Computed values

Within r²SCAN, monoclinic Cu$_2$IrMn$_3$ (C2/m, No. 12) is found to have an enthalpy of formation of -0.17 eV/atom. Within r²SCAN, tetragonal CuKS$_4$W (I$\bar{4}$, No. 82) is found to have a magnetic moment per atom of 0.00 Bohr magnetons per atom.